DFT results

Compound, Symmetry, Case, Functional, Remark, Result
MnCaF5, "C2/c, #15", "Bi_{Ca} center, 1 out of 4", DFT-LDA, not the ground state, net spin magnetic moment per cell 17 μB; maximum spin magnetic moment on a single atom 4.137 μB
CdMgRb2F6, "Fm-3m, #225", "Cu_{Cd} center, 1 out of 4", r²SCAN+D4, -, net spin magnetic moment per cell 1 μB; maximum spin magnetic moment on a single atom 0.805 μB
Nb2AlC MAX phase, P63/mmc, "Fe substituting for Al, 12.5% Fe", r²SCAN, doubtful, net spin magnetic moment per cell 3.466 μB
Al3InPSb3, "Pmm2, #25", "neutral Va_{Sb} center (site 3 of 3), supercell of 32 atoms", B1WC, doubtful, net spin magnetic moment per cell 0.500 μB; maximum spin magnetic moment on a single atom 0.047 μB
Sn3TiS8, "R-3m, #166", "neutral Ti_{i} center, supercell of 24 atoms", r²SCAN, "doubtful: the moment doesn't fit the electron count, so bands are partly filled on this k-mesh", net spin magnetic moment per cell 0.506 μB; maximum spin magnetic moment on a single atom 0.338 μB
RbCsTeSe, "P3m1, #156", "Sb_{Te} center, 1 out of 9", GGA-PBEsol, "doubtful: the moment doesn't fit the electron count, so bands are partly filled on this k-mesh", net spin magnetic moment per cell 1.166 μB; maximum spin magnetic moment on a single atom 0.297 μB
rock-salt CaO, Fm-3m, "Br substituting for O, 1 in 16", HSE, doubtful, net spin magnetic moment per cell 0.000 μB; maximum spin magnetic moment on a single atom 0.000 μB
ZnO, "R3m, #160", "neutral Va_{Zn} center (site 3 of 3), supercell of 24 atoms", BEEF-vdW, -, net spin magnetic moment per cell 1.912 μB; maximum spin magnetic moment on a single atom 0.319 μB
Eu2SiS4, "P21/m, #11", "neutral Va_{Eu} center (site 1 of 2), supercell of 28 atoms", GGA-PBEsol, -, net spin magnetic moment per cell 47 μB; maximum spin magnetic moment on a single atom 6.689 μB
thortveitite-type Sc2Ge2O7, -, "Ni_{Ge} center, 1 out of 8", r²SCAN, -, net spin magnetic moment per cell 4 μB; maximum spin magnetic moment on a single atom 2.078 μB
W2CrSe4Te2, P3m1, "neutral Te-on-W antisite (site 2 of 2), 36-atom cell", SCAN, "doubtful: the moment doesn't fit the electron count, so bands are partly filled on this k-mesh", net spin magnetic moment per cell 11.53 μB; maximum spin magnetic moment on a single atom 3.113 μB
Li9NS3, "Pm-3m, #221", "neutral N_{S} center, supercell of 52 atoms", r²SCAN, -, net spin magnetic moment per cell 1 μB; maximum spin magnetic moment on a single atom 0.696 μB
Hf3GeO8, P2/m, "neutral Hf vacancy (site 1 of 2), 24-atom cell", DFT-LDA, -, net spin magnetic moment per cell 4 μB; maximum spin magnetic moment on a single atom 0.852 μB
Fe13Ge3, "Pm-3m, #221", "Ga_{Fe} center (site 4 of 4), 1 out of 26", GGA-PBEsol, doubtful, net spin magnetic moment per cell 48.76 μB
Hg4SSe3, "Pmn21, #31", "P_{Se} center (site 2 of 2), 1 out of 12", GGA-PBEsol, doubtful, net spin magnetic moment per cell 0.417 μB; maximum spin magnetic moment on a single atom 0.051 μB
NiRu2Ba3O9, "P-3m1, #164", "neutral Va_{Ba} center (site 2 of 2), supercell of 30 atoms", optB88-vdW, "not the ground state; doubtful: the moment doesn't fit the electron count, so bands are partly filled on this k-mesh", net spin magnetic moment per cell 4.471 μB; maximum spin magnetic moment on a single atom 1.505 μB